HSE06 hybrid DFT gives Sb (P4/mmm) a density of states N(E) averaged over approximately EF ± 0.4 eV of 0.441 states/eV per atom and a highest phonon frequency at q = 0 for the cell used in the calculation of 89.74 cm-1.
DFT (PBEsol) predicts that LiNi3 (Pm-3m) has a density of states N(E) averaged over approximately EF ± 0.4 eV of 1.351 states/eV per atom, a spin polarization ratio near the Fermi energy of -32.03 %, a highest phonon frequency at q = 0 for the cell used in the calculation of 495.4 cm-1 and a maximum local spin moment of 0.472 μB.